DFT results

Task: estimate the HSEsol result for tetragonal La2InO2 (space group I4/mmm, tetragonal).
Answer: N(E) within ~0.2 eV of E_F 0.582 states/eV per atom

Task: estimate the HSE result for Nb2Co3Cu (space group R-3m) (+2% biaxial strain in the (10-10) plane, other dimensions held).
Answer: N(E) within ~0.2 eV of E_F 0.586 states/eV per atom, strain energy E_s 16.34 meV/atom and half-trace of the in-plane stress tensor (compression negative) 9.913 GPa

Q: What does PBEsol+SOC give for tetragonal Fe2AgAl3 (space group P4/mmm, tetragonal)?
A: The net magnetization is 0.1 μB/atom.

Q: What does LDA give for Nb2Sn2S7Se (space group P3m1) (at 1 GPa)?
A: The theoretical band gap is 0.0 eV.